[harmonic transition-state theory on optB88-vdW//rev-vdW-DF2] reaction MoCp(CO)2(NO)* + O* → MoCp(CO)(NO)* + CO2* on Mo(110) precovered with 4.6 O per nm², surface cell area 1.75 nm² (remark: the same calculation in rev-vdW-DF2 missed its lab check on clean surfaces' barriers; the barrier may be too high, as the path starts above the reactants' lowest state; may be too fast, as any rise to the separated fragments isn't counted): log10 k_fwd (s⁻¹ per site, unit coverages) at 200 °C = -19.9, log10 k_fwd (s⁻¹ per site, unit coverages) at 300 °C = -14.1, log10 k_fwd (s⁻¹ per site, unit coverages) at 400 °C = -10.0
[DD-RSH-CAM] CdTe, tellurium-site chlorine (ClTe) (remark: a charge may not be stable; a further charge may be stable; this method missed its lab check): highest stable charge state = 1 e, minimum stable charge q_min = -1 e
[ωB97M-V/SMD//B3LYP-D4 with no outer waters] [CoI2(H2O)4](aq), S = 3/2 state in an octahedral environment: intrinsic atomic orbital (IAO) charge of the Co atom = 1.31 e, ⟨q_IAO⟩ of the I ligands = -0.81 e, average H2O ligand charge (IAO) = 0.07 e, most positive H atomic charge (IAO) = 0.432 e, unpaired spin population on the Co atom = 2.77
[ωB97M-V//ωB97X-D3(BJ)] the gas-phase protolysis SiHClI2 + HI → SiHI3 + HCl (remark: this method missed its lab check on activation energies): enthalpic barrier at 298 K from infinitely separated reactants along the singlet reaction path = 168.1 kJ/mol